DFT results

At the r2SCAN meta-GGA level, HfSnO4 (C2/c) (+1.5% biaxial strain in the (100) plane, other dimensions held) shows a computed minimum vertical band gap of 3.746 eV. According to SG4, FrCdCl3 (Pm-3m, no. 221) ([110]–[001] shear strain: +1.5%) has an E_strained − E_unstrained of 0.282 meV per atom and a σ_shear of 0.210 GPa. At the r²SCAN+D3(BJ) level, ordered InSbS1.5Se1.5 (R3m, no. 160) (-1% biaxial strain parallel to (0001)) shows a length of lattice vector a of 3.895 Å, a lattice parameter c of 56.11 Å, a density ρ of 5.448 g/cc, a mean nearest-neighbor separation of 2.672 Å, a min. Sb–1NN distance of 2.646 Å and a distance from Sb to its farthest first-shell neighbor of 2.977 Å. At the DFT (PBEsol) level, Li9NSe3 (Pm-3m, no. 221) (at the lattice parameters of Li9NS3) shows a mean nearest-neighbor separation of 2.180 Å and a Se-site bond length averaged over the 10 nearest neighbours of 2.545 Å. At the r2SCAN meta-GGA level, InGa5Sb6 (P3m1, no. 156) shows a minimum optical phonon frequency ω_min at the Γ point (imaginary modes negative) of 27.61 cm⁻¹. According to DFT (PBEsol), Hg6S2SeTe3 (P3m1, no. 156) has a single-crystal elastic constant C44 of 11.73 GPa, a Voigt-Reuss-Hill Poisson ratio ν_VRH of 0.368, a polycrystalline longitudinal sound velocity of 2.873 km/s, a polycrystalline transverse sound velocity of 1.315 km/s and a θ_D from elastic constants of 141.4 K. According to optB88-vdW, RbLi2CuS2 (I4/mmm) has a directionally averaged hole effective mass (harmonic mean) of 1.174 m_0. According to HSEsol, CaCo2Ge2 (I4/mmm, no. 139) (at the lattice parameters of BaCo2Ge2) has a computed electronic band gap of 0.00 eV.